We ran DFT-r2SCAN on the (11-20) face of hexagonal Al2PtIrMg4 in P-6m2 (thickness t = 10.8 Å) and found that its mean nearest-neighbour distance is 2.623 angstrom, its slab thickness between the outermost nuclei is 8.902 angstrom and its min. internuclear distance is 2.370 angstrom.
When Y3ScO6 in R-3 is calculated with DFT-HSE06, the E_onset (α = 10 μm⁻¹) is 6.582 eV, the R(589 nm) is 9.980 %, the optical constant n at 589 nm is 1.924, the optical constant k at λ = 589 nm is 0.000, the optical constant n at 193 nm is 2.577 and the optical constant k at λ = 193 nm is 0.049.
When a neutral C-site vacancy (VC) in hexagonal Zr3C2S in P63/mmc (48-atom supercell) is calculated with DFT-PBEsol, the density of states N(E) averaged over approximately E_F ± 0.4 eV is 0.273 states/eV per atom.
We ran SevenNet-l3i5 (machine-learned potential) on tetragonal Ti2TaO6 in P42/mnm and found that its arithmetic mean of the Voigt and Reuss shear moduli is 90.31 GPa, its E_VRH is 237.0 GPa, its C11 is 263.8 GPa, its C12 is 183.1 GPa, its C13 is 151.9 GPa and its C33 is 409.4 GPa.